Calculated properties

crystal, system, theory, remark, result
α-cristobalite SiO₂(101) surface with 4.9 single silanol groups per nm², "C atom (in C4H13N2OZr; bonded to 3 H and N; C-N 1.47 Å; one of 3 alike) of the adsorbed product of the step O-Zr(NMe2)3* + H2O → O-Zr(NMe2)2(OH)* + HNMe2 (earlier: Zr(NMe2)4 binds at O-H and loses NMe2 as HNMe2), coverage 0.61 per nm²", r²SCAN on r²SCAN+rVV10 geometries, the product may have lower forms, "Bader charge of C (ground state) 0.34 e; Bader charge of C (with the core hole, counting its charge) -0.78 e; adsorbate's gain of Bader electrons with the core hole (which overstates the charge transfer) 0.10; range of the initial-state C 1s shifts over the like atoms (highest less lowest) 0.17 eV"
"Ru(0001), with a full layer of H in fcc hollows", "C atom (in CH4, which has no bond to the surface; bonded to 4 H) of reacted AlMe2(OiPr) (split into C4H10AlO (on Ru) and CH4 (with H from the slab, with no bond to the surface)), coverage 0.99 per nm²", r²SCAN on r²SCAN+rVV10 geometries, other products may be lower, Bader charge of C (ground state) -0.07 e